Within SOGGA, the (010) face of MnZnF4 [P21/c] (9.6 Å film) (remark: not the ground state) is found to have a largest single-site spin moment (m_max) of 4.569 μ_B.

Within HSE06, Cu2ZnGeS2Te2 [P1] is found to have a median of the optical transition energies of 4.686 eV.

Within PBEsol, the (110) face of ordered CuS0.5Te0.5 [I-42d] (7.7 Å film) is found to have a work function φ of 5.33 eV.

Within HSE06, the (001) face of YSeO3F [P21/c] (7.0 Å film) is found to have a computed energy gap of 6.07 eV.